First-principles data

Q: What does r2SCAN+rVV10 give for a Si-on-Se substitution (Si_Se) in MgSe2Zn (#115) (ordered alloy) (remark: this charge state isn't settled)?
A: The closest silicon–selenium distance, charge state +4 is 2.39 Å, the distance of the Si atom from the lattice site, charge +4 is 2.32 Å, the closest silicon–zinc distance, charge state +2 is 2.28 Å and the distance of the Si atom from the lattice site, charge +2 is 1.97 Å.